Computed values

[HSE06] Ag₅Cu₃ (Pmm2): density of states N(E) averaged over approximately EF ± 0.4 eV = 0.223 states/eV per atom
[optB88-vdW] PtAg3 (Pm-3m): density of states N(E) averaged over approximately EF ± 0.4 eV = 0.324 states/eV per atom